We ran rVV10 on GeSc2Te4 (space group R-3m) and found that its cell volume per atom is 30 Å³/atom.